Calculated properties

At the r2SCAN+rVV10 level, tetragonal Zr2GeSiO8 (I-4, no. 82) shows an enthalpy of formation of -3.1 eV atom⁻¹.

At the r2SCAN level, Ca2Zn2SeS3 (C2) (remark: without LO-TO splitting) shows a highest optical phonon frequency at Γ of 331 1/cm.

At the HISS level, tetragonal FeCo3Ga4 (P4/mmm, no. 123) (remark: doubtful) shows a volume per atom of 13 A^3/atom.

According to MACE-MPA-0 (machine-learned potential), orthorhombic CuSi (Immm, no. 71) has an enthalpy of formation of 0.0 eV atom⁻¹.